Computed values

Within one-shot HSE06 on r²SCAN+rVV10 orbitals and geometries, a free-standing (100) slab of tetragonal (P42/nmc) Hf0.5Zr0.5O2 with 8 cation layers (indexed on a 3.6 × 3.6 × 5.2 Å cell, Hf and Zr in alternate planes, with 3 × (O replaced by NH) on each face per 37 Å² cell) (remark: not checked against measurements; it may have no barrier to the lower form; sensitive to the arrangement of H; only metastable; the k-mesh can miss a band edge) is found to have a VBM depth below the mean vacuum level of the two faces of 5.34 eV, an electron affinity referenced to the mean vacuum level of the two surfaces of 0.77 eV and a computed VBM–CBM gap (counting any surface states) of 4.57 eV.
a free-standing ZrO2 slab (parent phase: polar orthorhombic Pca21, orientation: (100), cation layers: 12) (polar axis c, bare) was studied in one-shot HSE06 on r²SCAN+rVV10 orbitals and geometries (remark: not checked against measurements; the k-mesh can miss a band edge), where its VBM depth below the mean vacuum level of the two faces equals 8.34 eV, its electron affinity referenced to the mean vacuum level of the two surfaces equals 3.12 eV and its computed VBM–CBM gap (counting any surface states) equals 5.22 eV.
Within r²SCAN+rVV10, an antipolar o-HfO2 (210) film (Pbca, freestanding, 3 cation layers thick) (indexed on a 10.0 × 5.2 × 5.0 Å cell, bare) (remark: the same calculation in HSE06 missed its lab check; it may have no barrier to the lower form; only metastable; the k-mesh can miss a band edge) is found to have an ionisation energy from the bulk band edge (face with the higher vacuum level) of 6.16 eV and a bulk-referenced IP of the surface with the lower vacuum energy of 6.13 eV.